Calculated properties

bare Mo(110), reaction MoF6 → MoF4* + F* + F* at a full inhibitor layer of ethanol (bound by EtOH → C2H5O* + ½ H2; 5.9 per nm²), less one molecule per cell,, 1.54 nm² cell by r²SCAN+rVV10 (remark: the inhibitors move aside, over an unknown barrier; the reference layer relaxed to a lower form) => shortest of 3 reacting Mo–F distances in the TS geometry 2.05 Å, longest of the 3 reacting Mo–F distances at the transition state 2.63 Å, reacting Mo···Mo separation at the saddle point 2.69 Å
clean W(110), reaction MoF6 → MoF5* + F* at a full inhibitor layer of (dimethylamino)trimethylsilane (bound by SiMe3(NMe2) → SiC5H14N* + ½ H2; 2.0 per nm²), supercell area of 1.48 nm² by r²SCAN+rVV10 (remark: an unconfirmed saddle; the inhibitors move aside, over an unknown barrier) => d_TS(Mo–F), reacting atoms 2.87 Å, d_TS(F–W), reacting atoms 1.98 Å